Simulation summary

Fe2Pt2PdNi (No. 99) by SCAN+rVV10 → magnetic moment 1.4 μB/atom
TaMn2B4 (No. 71) by WC → magnetic moment 0.5 μB/atom